| compound | symmetry | case | theory | remark | calculated VBM–CBM gap [eV] | expt. |
|---|---|---|---|---|---|---|
| TiMo2TaSi4 | Pmm2 | (100)-plane biaxial strain: +1.2% | AM05 | - | 0.00 | - |
| La4FeCuCo2Ge8 | Cm | pressurized to 5 GPa | HSEsol+SOC | - | 0.00 | - |
| C11H17NO3 | P1 | at 4 GPa | rVV10 | - | 4.11 | - |
| Rb2FeF5 | P4/mmm | +3% axial strain along [001] at fixed cross-section | HSE06 | doubtful: two programs disagree under PBEsol | 4.70 | - |
| hexagonal GeO2 | - | uniaxially strained by -3% along [0001] | HSE06 | - | 5.53 | unstrained GeO2 (hexagonal, quartz type, P3121): band gap = 6.6 eV |
| MgLa2NiIn | P4/mmm | +1.5% shear strain between [110] and [001] | HSE12s | - | 0.00 | - |
| Cs2Lu2Bi2S | I4/mmm | uniaxially strained by +0.8% along [100] | HSE06 | - | 0.00 | - |
| Pb5CdSeTe5 | P3m1 | (0001) plane strained biaxially by -2.4%, remaining dimensions unchanged | r²SCAN | - | 0.59 | - |